| formula | space group | case | theory | average distance between Cd and its 4 nearest neighbours [Å] |
|---|---|---|---|---|
| CdCaP | C2/m, #12 | - | HSE06 hybrid DFT | 2.740 |
| CdZnPt4Ca4 | Pmmn, #59 | (2,2) superlattice | r2SCAN meta-GGA | 2.737 |
| Cd2Mg4S2Te3Se | Cm | - | HSE06 hybrid DFT | 2.743 |